DFT results

formula  case  functional  shortest Sn_ads–O_surf bond distance [Å]  shortest O-H···O hydrogen bond length, from surface H to acceptor O [Å]  largest change in Sn–O bond distance upon adsorption [Å]  largest change in C–O bond distance upon adsorption [Å]
Sn(C5H7O2)2 on hydroxylated α-Al2O3(0001) with 15.3 bridging OH per nm²  intact molecule, surface coverage 0.73 nm^-2  r2SCAN+rVV10  2.58  1.89  0.076  0.011